Calculated properties

formula; space group; measured; method; static dielectric constant κ
marcasite-type FeP2; Pnnm; -; r2SCAN; 30.4
Zr2FePtSb2; I-42d; -; r2SCAN; 28.1
Ca3SeO6; R-3; -; r2SCAN; 9.5
Sc2TiVO6; R3; -; r2SCAN+U and HSE06; 19.5
MnTa2F12; P-1; -; r2SCAN+U+rVV10 and HSE06; 5.9
Ba(N3)2; P21/m; static permittivity = 7.7; r2SCAN; 6.9
MgMn(CO3)2; R-3; -; r2SCAN+U and HSE06; 7.6
AgC2N2H4S; P-1; -; r2SCAN and r2SCAN+rVV10; 5.8
NiVF6; P-1; -; r2SCAN+U and HSE06; 6.4
perovskite InCrO3; -; -; r2SCAN+U and HSE06; 27.0
MgZnGe2O6; C2/c; -; r2SCAN; 9.5
Gd3(BO3)S3; P-1; -; r2SCAN and PBEsol; 16.7